First-principles data

As measured, SnS2 (P-3m1) has an electron affinity of 4.16 eV (single crystal, 300 K, slight surface contamination, possible band bending, XPS and IPES). r2SCAN+rVV10 gives a sheet of 4H-tin disulfide (2-layer) a CBM depth below vacuum of 5.28 eV.